Computed values

With DFT (PBEsol), we obtain for Cu adatom on Ni(2 ML)/Cu(111), pseudomorphic (remark: the same calculation in r2SCAN+rVV10 missed its lab check on metal adatoms; the added element's arrangement is assumed) an adatom binding energy relative to the free atom (negative = bound) of -3.405 eV.